DFT results

Ge$_{2}$Te$_{3}$ in R$\bar{3}$m, (11$\bar{2}$0)-oriented surface, slab thickness = 4.1 Å by PBEsol → surface energy per unit area 0.3 J m⁻²